Computed values

C<sub>5</sub>Nb<sub>2</sub>TiW<sub>2</sub> (space group P3m1, #156) / PET-OMat-S (machine-learned potential) / bulk modulus: 292 GPa
Al<sub>6</sub>Pt<sub>4</sub>RhRu (space group I4/mmm, #139) / vdW-DF3-opt1 / density of states within about 0.4 eV of the Fermi level: 0.280 states/eV per atom
Ba<sub>3</sub>O<sub>7</sub>Ti<sub>2</sub> (space group Fmm2, #42), -1.5% axial strain in the [010] direction / PBEsol+U / calculated band gap: 2.86 eV
ordered Hf<sub>0.5</sub>Zr<sub>1.5</sub>Pd (space group P4mm, #99) / vdW-DF3-opt1 / density of states within about 0.2 eV of the Fermi level: 0.678 states/eV per atom